First-principles data

Ca₃ZnTaNbO₉ (P3m1) by DFT-PBEsol → effective mass of electrons 2.10 m₀
HfNi3 (Pmmn) by DFT-HSE06 (remark: without LO-TO splitting) → highest phonon wavenumber at q = 0 (without LO–TO splitting) 260 cm-1